DFT results

crystal, case, functional, remark, ΔGRC relative to isolated reactants (T = 25 °C) [kJ mol⁻¹], activation free energy from the separated reactants to the first transition state (Si–F bond formation) at 25 °C [kJ mol⁻¹], free energy of intermediate 1 (adduct) at 25 °C with respect to the separated reactants [kJ mol⁻¹], free energy of the second transition state (formation of the Si–O bond) relative to the isolated reactants at 25 °C [kJ mol⁻¹], Gibbs free energy of the second intermediate (adduct) relative to the separated reactants at 25 °C [kJ mol⁻¹], Gibbs free energy of TS3 (Si-O bond cleavage and H transfer) relative to the separated reactants at 25 °C [kJ mol⁻¹]
aqueous Si-O scission with F⁻ as the etching species (SiF3-OSi(OH)3 cluster for SiO2), "1 extra explicit H2O, 1 M etchant, associative mechanism", PBE0-D3(BJ)/SMD//B3LYP-D4, "this method missed its lab check; with so few waters the separated reactants lie too high, so the etchant seems too reactive", -21.5, -17.4, -71.2, -44.8, -52.6, 0.5